- the gas-phase reaction Co2(CO)8 → Co2(CO)7 + CO: a collision-limit estimate on ωB97M(2)//PBE0-D3(BJ) with Lindemann falloff (remark: not checked against measurements; far from the other functionals; a ground state's spin is unsure; the products need a change of spin) log10 of an upper bound on the rate constant in s⁻¹ (300 °C, in 100 Pa of N2) -0.1
- RuCp2 adsorbed on α-cristobalite SiO2(101) with 2.4 OSiMe3 and 2.4 OH per nm², intact molecule, surface coverage 0.61 nm^-2: ωB97M-V//r2SCAN+rVV10 (remark: not checked against measurements; one of several forms of this termination) adsorption energy (negative if bound) -0.57 eV
- Cu (Fm-3m), kink in a step parallel to the [011] direction on the (100) facet, stepped and kinked (11 -2 1) surface, not reconstructed, inter-kink distance = 7.6 Å, terrace width = 9.3 Å, at the Cu site coordinated by 9 atoms within 3.03 Å: PBEsol outward displacement from the bulk site (normal to the vicinal surface) 0.02 Å, mean change in its bond lengths from the bulk -0.2 %, centre of its occupied d states (relative to the Fermi level) -2.55 eV
- cubic diamond (C), In substitutional (In(C)): HSE06 (remark: not converged with the cell's size; the host's gap may be too narrow; not checked against measurements) transition level above valence band (+1/0) 0.73 eV, transition level below conduction band (+1/0) 4.57 eV, transition level above valence band (0/-1) 1.58 eV, transition level below conduction band (0/-1) 3.72 eV
- Hf0.5Zr0.5O2 on SiO2/Si(001), O atom (bonded to 1 Zr at 2.01 Å and 2 Hf at 2.05 to 2.21 Å; 4.6 Å into the amorphous Hf0.5Zr0.5O2 from the SiO2/Hf0.5Zr0.5O2 interface nearest the channel's upper face) in a stack: PBEsol ΔSCF on HSE06 geometries (remark: atoms' shifts narrowly missed their lab check; one small model of the interface; a final state kept from drawing electrons into an empty level; includes this model's interface dipole) core-level O 1s binding-energy shift (relative to the mean line inside the amorphous SiO2 on the channel's upper face) -1.12 eV, initial-state part of the O 1s shift (relative to the mean line inside the amorphous SiO2 on the channel's upper face) 0.20 eV, final-state (screening) part of the O 1s shift (relative to the mean line inside the amorphous SiO2 on the channel's upper face) -1.32 eV
- a-InGaZnO (In:Ga:Zn = 4:1:1), O atom (of a hydroxyl; neighbours Ga at 1.99 Å (which has 5 O), In at 2.23 Å (6 O); H at 0.992 Å; 0.99 Å from the defect) at interstitial H (charge -1; as a hydroxyl; nearest metals Ga at 2.5 Å, In at 2.6 Å, In at 2.7 Å, Ga at 2.8 Å and In at 3.1 Å): HSE06 ΔSCF on r2SCAN geometries (remark: a learned potential made the glass; metals trap two of the electrons, and in HSE06 such forms are almost never as stable as charge +1; includes a lasting rearrangement of the glass; without the cell's charged background, about 0.2 eV higher per unit of positive charge) core-level O 1s binding-energy shift (relative to its element's mean in the defect-free film) 0.69 eV
- tetragonal (P42/nmc) HfO2 with Si on 3.12% of the cation sites and uncompensated vacancies on 3.12% of the O sites, stress-free, one quasi-random Hf31SiO62 cell: HSE06 on r2SCAN+rVV10 geometries (remark: not checked against measurements) calculated band gap (counting any defect levels) 2.45 eV
- tetragonal (P42/nmc) Hf0.5Zr0.5O2 doped with 18.8 at.% Sn (cation basis), stress-free, Hf13Zr13Sn6O64 SQS supercell, one configuration: r2SCAN (remark: the same calculation in r2SCAN+rVV10 missed its lab check; the tetragonal cell is distorted, and is tetragonal only on average; linear only in small fields; functionals disagree widely) mean static permittivity (at fixed strain) 75.9, lowest principal static permittivity (at fixed strain) 16.8, middle principal static permittivity (at fixed strain) 58.2, highest principal static permittivity (at fixed strain) 152.8
- amorphous InGaZnO4 of low density (5.53 g/cm³), Ga atom (bonded to 4 O; 3.09 Å from the defect) at an O vacancy holding one H (charge +1; as H on metal; the missing O was bonded to 1 In, 1 Ga and 1 Zn; nearest metals Ga at 1.7 Å, Zn at 2.0 Å, In at 2.3 Å, Ga at 2.8 Å and Ga at 3.3 Å): r2SCAN (remark: not checked against measurements; a learned potential made the glass; includes a lasting rearrangement of the glass; without the cell's charged background, about 0.2 eV higher per unit of positive charge; with the core hole its sign may differ) initial-state Ga 1s binding-energy shift (relative to its element's mean in the defect-free film) 0.09 eV, initial-state Ga 1s binding-energy shift (relative to the same atom without the defect) 0.11 eV
- TaCl5/Si(100)-(2×1)-Cl (one Cl bonded to each dimer atom), intact molecule, surface coverage 0.85 nm^-2: HSE06-D3//r2SCAN+rVV10 (remark: not checked against measurements) adsorption energy (negative if bound) -0.50 eV
- (010) YF3 surface, reaction Y(hfac)* + 2 F* → Y vacancy + YF2(hfac)(g) at a top Y atom (originally bonded to 8 F), surface unit cell of 1.66 nm²: ωB97M-V//r2SCAN+rVV10 (remark: not checked against measurements) desorption energy of the etch product 6.17 eV
- Ir (Fm-3m), P interstitial (P(i)), lowest-energy site, P coordinated by 6 Ir, P from PH3 with H2 released: RPBE on rescaled r2SCAN geometries (remark: not checked against measurements; the small cell strains the interstitial, raising its energy) solution energy (without zero-point energy) 3.16 eV, solution energy (with zero-point energy from r2SCAN) 3.03 eV
- hydroxylated monoclinic HfO2(001) surface bearing 7.6 bridging OH/nm², after 5.7 OH/nm² were substituted by F, surface unit cell of 1.05 nm²: r2SCAN+rVV10 number of broken back bonds in the cell 0.0
- reaction Ru(C6H6)(chd)(g) + 24 O3(g) → Ru(s) + 12 CO2(g) + 7 H2(g) + 24 O2(g), chd: 1,3-cyclohexadiene: optB88-vdW//rev-vdW-DF2 (remark: this method missed its lab check, putting depositions too far uphill) electronic reaction energy -81.24 eV, reaction free energy with each gas at 1 bar (200 °C) -93.82 eV, reaction free energy with each gas at 1 bar (300 °C) -96.28 eV, reaction free energy with each gas at 1 bar (400 °C) -98.71 eV
- the gas-phase abstraction MoI4 + H → MoI3 + HI: transition-state theory with Eckart tunneling on PBE0-D3(BJ)//ωB97X-D3(BJ) (remark: not checked against measurements; in ωB97M-V at 300 °C it's limited by collisions, so only an upper bound; a lower saddle may exist; overstated, as the saddle lies below the reactants) log10 of the rate constant in cm³ molecule⁻¹ s⁻¹ (100 °C, high-pressure limit) -8.7, log10 of the rate constant in cm³ molecule⁻¹ s⁻¹ (200 °C, high-pressure limit) -8.6, log10 of the rate constant in cm³ molecule⁻¹ s⁻¹ (300 °C, high-pressure limit) -8.6, log10 of the rate constant in cm³ molecule⁻¹ s⁻¹ (400 °C, high-pressure limit) -8.5
- surface reaction Mo(OH)(ads) + H(ads) → Mo(ads) + H2O(ads) on Mo(110): rev-vdW-DF2 (remark: this method puts whole depositions too far uphill) reaction energy (each species adsorbed separately) 1.07 eV
- the gas-phase dissociation AlMe(acac) → AlMe + acac, acac: acetylacetonato: B2GP-PLYP-D3(BJ)//ωB97X-D3(BJ) (remark: not checked against measurements) bond dissociation energy at 0 K 4.17 eV
- GaN, Mn substituting for Ga (Mn(Ga)), charge +2, spin 1, about C3v symmetry, nucleus: Ga with 4 N at 1.94 to 1.95 Å, 5.51 Å from the atom with the most spin, mean of 3 alike: HSE06 (remark: the isotropic part lacks core polarization) isotropic ⁶⁹Ga hyperfine coupling a 1.02 MHz, axial ⁶⁹Ga hyperfine coupling b (A∥ = a + 2b) 0.10 MHz
- H-terminated Si(001)-(2×1) except at the reaction site, reaction AsH3(g) → AsH2* + H* (dissociative adsorption; AsH2 goes to the Si atom and H to the Ge atom) at the two atoms of one dimer (bare Si and bare Ge), surface cell area 2.36 nm²: transition-state theory on rev-vdW-DF2//r2SCAN+rVV10 (remark: r2SCAN+rVV10 missed its lab check on barriers) log10 of the rate constant of crossing the barrier in s⁻¹ (from the adsorbed state, 800 °C) 10.2, log10 of the rate constant of crossing the barrier in s⁻¹ (from the adsorbed state, 1000 °C) 10.5
- amorphous Al2O3 surface with OH at an areal density of 7.2 nm⁻², surface O atom (bonded to 2 Al; 2.2 Å below the adsorbate-free surface's top heavy atom) beside reacted MoF6 (split into F5MoO (with O from the slab, with no bond to the surface) and F (on Al)), coverage 0.90 × 10¹⁴ cm⁻²: PBEsol ΔSCF on r2SCAN+rVV10 geometries (remark: its lab check passed, but had no case like this; one small patch, and a learned potential made the glass; the surface is metastable, as it has a lower form; includes a rearrangement of the slab; other products may be lower) core-level O 1s binding energy (from the vacuum level of the adsorbate-free surface, calibrated to one measured line) 535.51 eV, core-level O 1s binding-energy shift (relative to the substrate's own line) -0.53 eV
- the gas-phase ion-pair formation e⁻ + ZnF(OH) → Zn(OH)⁺ + F⁻ + e⁻: r2SCAN-D4//ωB97X-D3(BJ) (remark: not checked against measurements) thermochemical threshold energy at 0 K 10.78 eV
- ZnO, F-vacancy pair (F(O)–V(Zn)), charge 0, spin 1/2, about C1 symmetry, nucleus: O with 4 Zn at 1.95 to 1.99 Å, 3.01 Å from the atom with the most spin: DD-PBE0 on HSE06 geometries isotropic ¹⁷O hyperfine coupling a -3.83 MHz, axial ¹⁷O hyperfine coupling b (A∥ = a + 2b) -6.26 MHz, quadrupole coupling eQVzz/h of ¹⁷O -0.67 MHz, net spin on the atom (in its Voronoi cell) 0.034 electrons
- amorphous Ga-Zn oxide (Ga:Zn = 5:1), Ga atom (bonded to 5 O; to 4 O without the defect; 2.41 Å from the defect) at interstitial H (charge -1; as a hydroxyl; nearest metals Ga at 2.3 Å, Ga at 2.4 Å, Ga at 2.4 Å, Ga at 2.9 Å and Ga at 3.0 Å): HSE06 on r2SCAN geometries (remark: such values missed their lab check; a learned potential made the glass; metals trap two of the electrons, and in HSE06 such forms are almost never as stable as charge +1) quadrupole coupling C_Q of ⁷¹Ga 9.5 MHz
- gaseous (tert-butyl)phosphine (PH2(tBu)), C atom (bonded to 3 C and P), single molecule in vacuum: PBEsol ΔSCF on r2SCAN+rVV10 geometries core-level C 1s binding energy (from the vacuum level, calibrated to one measured line) 290.93 eV, core-level C 1s binding-energy shift (relative to C bonded to 4 H in gaseous CH4) 0.09 eV
- ordered Hf0.5Zr0.5O2 (Pc), W substituting for Hf (W(Hf)), N↑ − N↓ equivalent to 2 μB at q = 0 and 3 μB at q = -1: HSE06 (remark: the host also self-traps holes; such values missed their lab check) emission width at 0 K (hole capture at charge -1) 0.47 eV
- gaseous Rh(OMe)2, name: dimethoxorhodium: ωB97M-V//ωB97X-D3(BJ) electronic energy of the quartet relative to the doublet 0.15 eV
- a-InGaZnO (In:Ga:Zn = 2:2:1), O atom (bonded to 3 In and 1 Ga at 1.87 to 2.28 Å), melt-quench model no. 3, without defects: r2SCAN (remark: such values missed their lab check; a learned potential made the glass) quadrupole coupling C_Q of ¹⁷O -2.83 MHz, field-gradient asymmetry η 0.56
- a-InGaZnO (In:Ga:Zn = 1:2:1), O atom (neighbours Ga at 1.96 Å (which has 5 O), In at 2.07 Å (5 O), In at 2.12 Å (6 O); 3.97 Å from the defect) at an O vacancy (charge 0; the missing O was bonded to 2 Ga and 1 Zn; nearest metals Zn at 1.6 Å, Ga at 1.6 Å, Ga at 1.6 Å, Ga at 3.1 Å and Ga at 3.3 Å): r2SCAN ΔSCF (remark: not checked against measurements; a learned potential made the glass) core-level O 1s binding-energy shift (relative to its element's mean in the defect-free film) -0.84 eV
- β-Si3N4 (P63/m), Al on Si's site, charge -1, no free-carrier scattering, averaged over directions: r2SCAN + T-matrix and Boltzmann transport (remark: this method missed its lab check on dopants that give free carriers; the defect's scattering is probably a little low; this method makes the pure crystal's conductivity far too high; a defect's relative effect may be much too large) threshold defect concentration (lowering the lattice thermal conductivity at 300 K by 10%) 3.9e+19 cm⁻³, threshold defect concentration (lowering the lattice thermal conductivity at 300 K by 50%) 6.8e+20 cm⁻³
- the aqueous oxidation of the Si-Ge bond of SiH(GeH3)2-GeH3 (a cluster model of SiGe) by H2O2, 3 further explicit waters, etchant at 1 mol/L, one-step oxidation: ωB97M-V/SMD//B3LYP-D4 (remark: this method missed its lab check) Gibbs energy of the reactant complex relative to the separated reactants (25 °C) 28.8 kJ/mol, Gibbs energy of the transition state relative to the separated reactants (Si-O forms, Ge-O forms, Si-Ge breaks, O-O breaks and 3 H transfers, 25 °C) 146.0 kJ/mol, Gibbs energy of the product complex relative to the separated reactants (25 °C) -386.4 kJ/mol